formula & system & functional & remark & est. post-escape outward K.E. of Ga (recoil energy 15.05 eV) [eV] \\
\hline
GaN(0001) surface with F at three-quarter coverage with respect to the top Ga layer & recoil ejection of Ga from the surface, Ga kicked along the outward surface normal, bonded by 3 Ga-N and 2 Ga-F bonds, 1.78 Å beneath the topmost atom, 1.05 nm² supercell, T = 0 K & r2SCAN molecular dynamics & not checked against measurements & 1.43 \\